Calculated properties

hexagonal AlN (P63mc) with Te substituting for 6.25% of the N atoms (3.0×10²¹ cm⁻³), periodic dopants in the neutral charge state, lattice vectors of the r2SCAN-relaxed undoped host, spin-orbit effects omitted; DFT (r2SCAN) (remark: not checked against measurements; the structure may be peculiar to so small a cell); calculated mean energy of the majority-spin Te p level in the gap (above the valence band edge): 0.84 eV; calculated bottom of the majority-spin Te p level in the gap (above the valence band edge): 0.52 eV; calculated top of the majority-spin Te p level in the gap (above the valence band edge): 1.33 eV; filling of the majority-spin Te p level in the gap: 100 %; share on Te of the majority-spin Te p level in the gap: 48 %